DFT results

Task: estimate the r2SCAN result for Si-site S impurity at the 90-degree Shockley partial dislocation in Si (elemental silicon) (Fd-3m) (Burgers vector 1/6⟨112⟩, line along ⟨110⟩, glide plane (111), core structure: glide set, with the single-period reconstruction, one defect per 15.4 Å of line).
Answer: distance from S to its nearest atom (at the core, charge 0) 2.29 Å, Löwdin charge of S (at the core, charge 0) -0.10 e, distance of its best site from the core's centre (charge 0) 1.4 Å and excess Voronoi volume of its best site in the clean core (charge 0) 0.0 %